First-principles data

Calculations on Al(CH₃)₃ adsorbed on the Al-terminated RuAl(100) surface pre-covered by 16.7 F nm⁻² (1.07 nm² cell) with r2SCAN+rVV10//rev-vdW-DF2 (remark: the same calculation in rev-vdW-DF2 missed its lab check on clean surfaces; the surface itself rearranges; an adsorbed state may be short-lived; it binds differently on the clean surface) yield a change in E_ads with respect to the pristine surface (positive = less strongly bound) of 1.26 eV. Calculations on Mo(CH2CHCH2)Cp(CO)2 adsorbed on Mo(110) precovered with 4.6 H per nm² (1.75 nm² cell) with rev-vdW-DF2 (remark: this method missed its lab check on clean surfaces; a bond is so stretched that an adsorbate may be little more than its pieces; an adsorbed state may be short-lived; it may split as it lands) yield a change in E_ads with respect to the pristine surface (positive = less strongly bound) of 0.07 eV. Calculations on Ir(CH3C(O)CC(CH3)O)(acac)2 adsorbed on Ir(111) precovered with 15.5 Si per nm² (1.61 nm² cell, acac: acetylacetonate) with RPBE//rev-vdW-DF2 (remark: the same calculation in rev-vdW-DF2 missed its lab check on clean surfaces; an adsorbed state may be short-lived; it binds differently on the clean surface) yield a change in E_ads with respect to the pristine surface (positive = less strongly bound) of -0.55 eV. Calculations on adsorbed H atom on H-precovered Ru(0001), precoverage 10.1 × 10¹⁴ cm⁻² (1.59 nm² cell) with r2SCAN+rVV10//rev-vdW-DF2 (remark: the same calculation in rev-vdW-DF2 missed its lab check on clean surfaces; the search may have missed a lower arrangement of the layer; the clean surface's cell may differ in width) yield a change in E_ads with respect to the pristine surface (positive = less strongly bound) of 0.09 eV.